DFT results

cubic ReO3, As_O defect, 1 of 24 replaced | r²SCAN | lattice constant a 3.740 Å | mean distance from the doped site to its 2 nearest neighbours 2.231 Å | change in volume per atom -0.533 %
Rb3CoH6 (Fm-3m, #225), (1 1 0) surface plane, film thickness 11.9 Å | HSE06 | ionization potential 4.15 eV